Computed values

At the transition-state theory with Eckart tunneling on r²SCAN-D4//ωB97X-D3(BJ) level, the homogeneous gas-phase protolytic reaction between Pt(CH2CHCH2)2 and HBr producing Pt(CH2CHCH2)Br and CH3CHCH2 (remark: the same calculation in ωB97M-V missed its lab check on rates) shows a decadic logarithm of the reaction rate constant in cm³ per molecule per second at 100 °C in the high-pressure limit of -18.5, a decadic logarithm of the reaction rate constant in cm³ per molecule per second at 200 °C in the high-pressure limit of -17.3, a decadic logarithm of the reaction rate constant in cm³ per molecule per second at 300 °C in the high-pressure limit of -16.6 and a decadic logarithm of the reaction rate constant in cm³ per molecule per second at 400 °C in the high-pressure limit of -16.0.
According to rev-vdW-DF2, O* on Al-terminated RuAl(100) pre-covered with 13.0 O nm⁻² (1.07 nm² cell) (remark: the surface itself rearranges; the layer rearranges into a lower form than its reference; may include a further rebuilding of the surface) has a Bader net charge Q_ads of -1.61 e, a change in work function due to adsorption of -0.10 eV and an ω_max of the adsorbate (harmonic) of 712 1/cm.
At the DFT-r2SCAN level, Fe on Ga's site next to interstitial H in wurtzite GaN (P63mc) (net spin 5 μB at charge +1 and 4 μB at charge 0, in a metastable form at charge +1) (remark: such energies were too low in their lab check) shows an E_em for electron capture at q = +1 (vertical, if radiative) of 0.41 eV, an E_abs for electron photoemission to the conduction band from q = 0 (vertical) of 2.21 eV, a vertical PL energy, valence band hole captured by the defect at q = 0 of 0.15 eV and a Franck-Condon photoionization energy for hole release from charge +1 of 1.96 eV.
At the LAK on r²SCAN geometries level, Mg-doped 4H-SiC (P6₃mc, 1.56% of C sites substituted, 7.6×10²⁰ cm⁻³) (periodic array of neutral dopants, site beside 4 Si (hexagonal), at the undoped r2SCAN lattice, site symmetry m, no spin-orbit coupling) (remark: not checked against measurements; another form is close in energy, and other methods may prefer it) shows a computed mean energy of the third-lowest minority-spin impurity band in the gap (above the valence band edge) of 2.80 eV, a computed bottom of the third-lowest minority-spin impurity band in the gap (above the valence band edge) of 2.65 eV, a computed top of the third-lowest minority-spin impurity band in the gap (above the valence band edge) of 3.00 eV, a filling of the third-lowest minority-spin impurity band in the gap of 0.0 %, a share on Mg of the third-lowest minority-spin impurity band in the gap of 9 % and a share on Mg's neighbors of the third-lowest minority-spin impurity band in the gap of 44 %.
According to ωB97M-V/SMD//B3LYP-D4, Y(OH)2(H2O)-OY(OH)2(H2O) (solvent: water) (before any attack on the bond shown by the dash) has a WBI(Y–O_leaving) of 0.50, an IAO atomic charge at the Y centre of 1.62 e, an IAO charge on the leaving O of -0.84 e, a HOMO level of -10.393 eV and an energy of the lowest unoccupied molecular orbital (which may be diffuse) of 0.466 eV.
According to HSE06 ΔSCF on r²SCAN+rVV10 geometries, a surface F atom (bonded to Hf; 0.4 Å below the adsorbate-free surface's top heavy atom; one of 2 alike) beside intact adsorbed benzotriazole on monoclinic HfO2 (-111) surface after fluorination (18.3 × 10¹⁴ F atoms/cm²) (coverage 0.76 per nm²) (remark: its lab check passed, but had no case like this; the surface is metastable, as it has a lower form; a bond of the surface opens) has a F 1s core ionization energy (relative to the vacuum level of the surface with no adsorbate, calibrated using one experimental peak) of 691.08 eV.
At the transition-state theory on RPBE//r²SCAN+rVV10 level, the etch step (*N)2(*NH)Si(OCH3) + H2O(g) → (*N)2(*NH)Si(OH) + CH3OH(g) (H2O replacing OCH3) on β-Si3N4(0001) with a mixed termination of 6.0 NH2 nm⁻² and 6.0 NH nm⁻² (1.50 nm² cell) (remark: r2SCAN+rVV10 missed its lab check on barriers; a lower path may exist) shows a log10 reaction rate (s⁻¹ per free site, from gas, 1 Torr, 25 °C) of -39.2, a log10 reaction rate (s⁻¹ per free site, from gas, 1 Torr, 250 °C) of -21.7 and a log10 reaction rate (s⁻¹ per free site, from gas, 1 Torr, 600 °C) of -12.2.
At the DFT-r2SCAN level, Cr solute at the Σ19 (116)/[1-10] symmetrical tilt grain boundary of bcc Mo (substituting on the most compressed Mo site, one solute atom per 0.61 nm²) (remark: this method missed its lab check) shows an energy change on moving the solute from a substitutional site in bulk Mo to the segregation site of -0.95 eV.